With DFT-r2SCAN, we obtain for Cd2Al2O5 [Ima2] (on the lattice of Ca2Al2O5) a min. optical phonon freq. at Γ (imag. as negative) of -141.9 1/cm, an ε_∞ (isotropic average) of 3.888 and a directionally averaged long-wavelength refractive index of 1.972.
Calculations on rock-salt zinc oxide [Fm-3m] (-0.5% uniaxial strain along [001]) with AM05 yield a min. optical phonon freq. at Γ (imag. as negative) of 212.3 1/cm.
Calculations on Bi2CdCa2 [Cmc21] with DFT-r2SCAN yield a min. optical phonon freq. at Γ (imag. as negative) of 39.95 1/cm.
Calculations on IrBa2O4 [I4/mmm] (-0.5% biaxial strain in the (110) plane) with DFT-r2SCAN yield a min. optical phonon freq. at Γ (imag. as negative) of 95.73 1/cm.